Cs4Bi5Se10 (C2/m, No. 12) by r2SCAN+rVV10 -> net magnetic moment μ 0.00 Bohr magnetons per atom
ThCo2 (P6/mmm, No. 191) by DFT (r2SCAN) -> net magnetic moment μ 0.00 Bohr magnetons per atom
MnTiF6 (R-3) by r2SCAN+U -> net magnetic moment μ 0.00 Bohr magnetons per atom
MgS2O7 (magnesium disulfate) (P-1, No. 2) by DFT (r2SCAN) -> net magnetic moment μ 0.00 Bohr magnetons per atom
LaFe2GeP (I4mm) by DFT (r2SCAN) -> net magnetic moment μ 0.00 Bohr magnetons per atom
Rb2Cu3ScF12 (P1) by DFT (r2SCAN) (remark: the magnetic order is undecided) -> net magnetic moment μ 0.06 Bohr magnetons per atom
CaC2 (calcium dicarbide) (R-3m, No. 166) by DFT (r2SCAN) -> net magnetic moment μ 0.00 Bohr magnetons per atom
Gd2O2(SeO4) (I-42m, No. 121) by DFT (r2SCAN) -> net magnetic moment μ 0.00 Bohr magnetons per atom